MACE-MPA-0 (machine-learned potential) predicts that W3Re (No. 131) has an elastic constant C44 of 74.67 GPa, a Poisson's ratio (Hill average) of 0.366, a longitudinal speed of sound in a polycrystal of 4.880 km/s, a transverse speed of sound in a polycrystal of 2.240 km/s and an elastic Debye temperature of 298.2 K. Experiment gives W0.75Re0.25 (alloy, A2 (bcc), Im-3m) a Debye temperature of 351 K (calorimetric, low-temperature limit).